| Crystal | Space group | Method | Result |
|---|---|---|---|
| SrGeF6 | Fm-3m | DFT (r2SCAN) | stiffness matrix element C11 146 GPa; stiffness matrix element C12 10.3 GPa; stiffness matrix element C44 6.7 GPa |
| LiCa2ReN4 | No. 11 | DFT (r2SCAN) | stiffness matrix element C11 224 GPa; stiffness matrix element C12 42.2 GPa; stiffness matrix element C13 61.2 GPa; stiffness matrix element C22 171 GPa; stiffness matrix element C23 43.5 GPa; stiffness matrix element C33 185 GPa |
| SrIn2S4 (strontium indium sulfide) | No. 66 | r2SCAN+rVV10 | stiffness matrix element C11 120 GPa; stiffness matrix element C12 19.9 GPa; stiffness matrix element C13 21.4 GPa; stiffness matrix element C22 57.4 GPa; stiffness matrix element C23 21.4 GPa; stiffness matrix element C33 64.9 GPa |
| Ba2Mn(OH)6 | No. 14 | r2SCAN+U | stiffness matrix element C11 58.0 GPa; stiffness matrix element C12 35.5 GPa; stiffness matrix element C13 39.9 GPa; stiffness matrix element C22 58.2 GPa; stiffness matrix element C23 31.8 GPa; stiffness matrix element C33 72.7 GPa |